[PBEsol ΔSCF on r²SCAN+rVV10 geometries] pristine monoclinic HfO₂(1̄11), surface O atom (bonded to H and 2 Hf; 0.1 Å above the adsorbate-free surface's top heavy atom) beside reacted hexafluoroacetylacetone (enol) (split into C5HF6O2 (on Hf) and H (on O)), coverage 0.76 per nm² (remark: its lab check passed, but had no case like this; other products may be lower): O 1s BE (vs. E_vac of the adsorbate-free surface, one-point calibration to experiment) = 537.12 eV, O 1s CLS relative to the substrate component = 1.47 eV
[r²SCAN] amorphous InGaZnO₄ (a-InGaZnO₄), Ga atom (neighbours O at 1.85, 1.85 and 1.86 Å; H at 1.61 Å; nearest metal Zn at 2.81 Å; 1.61 Å from the defect) at an O vacancy holding one H (charge +1; as H on metal; the missing O was bonded to 2 Ga and 2 Zn; nearest metals Zn at 1.7 Å, Ga at 1.7 Å, Ga at 2.3 Å, Zn at 2.6 Å and Zn at 3.6 Å) (remark: such values missed their lab check; a learned potential made the glass): ⁷¹Ga NMR quadrupolar coupling parameter C_Q = -11.0 MHz, quadrupole asymmetry parameter η = 0.85
[PBEsol ΔSCF on r²SCAN+rVV10 geometries] bare Ru(0001), F atom (bonded to Hf) of intact adsorbed HfF4, coverage 0.99 per nm² (remark: its lab check passed, but had no case like this): Fermi-referenced F 1s XPS binding energy calibrated to a single measured peak = 684.32 eV
[RPBE on rescaled rev-vdW-DF2 geometries] substitutional Mg at a site 1.8 Å below the Rh(100) surface (remark: the same calculation in rev-vdW-DF2 missed its lab check on pure metals): reaction energy ΔE for host + Mg(s) → Mg-substituted host + Rh(s) = -0.81 eV, segregation energy relative to the equivalent site 3.7 Å below the surface (negative if this site is favored) = -0.14 eV
[r²SCAN] InAs in F4̄3m, glide on (111) with slip vector 1/2[11̄0], in the shuffle set, with 10×10²⁰ free electrons per cm³ (remark: not checked against measurements): γ_us (normal relaxation only) = 686 mJ/m², position of the unstable stacking fault as a fraction of the slip vector (normal relaxation only) = 0.5, maximum restoring stress, relaxation along the plane normal only = 5.13 GPa
[PBEsol] amorphous SiO2 with 4.1 OH per nm², band of the skeletal bend at C bonded to two C and Si (mixed with the C-C stretch of CH bonded to two C; Si-C stretch of C bonded to two C and Si; one mode per cell) at the reacting site after the step O-H* + SiPh(OMe)3 → O-SiPh(OMe)2* + MeOH, 1.5 nm² cell (remark: not checked against measurements; one small patch, and a learned potential made the glass; the product may have lower forms; rough, from few k-points): IR band intensity per simulation cell (sum over both field directions parallel to the surface) = 170 km/mol
[RPBE//rev-vdW-DF2] MoO₂I₂ adsorbed on Al-precovered Mo(321) with 5.4 Al atoms per nm², 1.11 nm² cell (remark: the same calculation in rev-vdW-DF2 missed its lab check on clean surfaces; it may split as it lands): adsorption energy (negative values indicate binding) = -3.58 eV, ΔΔE_ads vs. clean surface (positive = weaker binding) = 1.23 eV
[LDA] Pca2₁ ZrO₂, (101) film at -1% biaxial strain, single domain, axis 1 the long one and 3 along the polarization as counted from fluorite (remark: not checked against measurements): elastic constant C11 = 424 GPa, elastic constant C22 = 388 GPa, elastic constant C33 = 371 GPa, elastic constant C23 = 134 GPa, elastic constant C13 = 137 GPa, elastic constant C12 = 183 GPa